Within LDA, MnPtAu2 [P4/mmm, #123] (remark: not the ground state) is found to have a softest optical mode frequency at q = 0 (negative if unstable) of 97.59 1/cm.
Cd4GeSTe4 [I4mm] was studied in SevenNet-0 (machine-learned potential), where its softest optical mode frequency at q = 0 (negative if unstable) equals -73.42 1/cm.